Simulation summary

* Bi2 S2 Se1 Sn1 (Immm, No. 71): PBE formation energy -0.20 eV/atom
* Te (Pm-3m): PBEsol density of states within about 0.4 eV of the Fermi level 0.574 states/eV per atom
* Ti₅Al₂C₃ MAX phase, In at the Al position, x_In = 16.7%: LDA density of states within about 0.4 eV of the Fermi level 0.347 states/eV per atom
* Bi5SbTe9 (Cm), sheet, 2 layers: PBE+D3(BJ) electron affinity 4.38 eV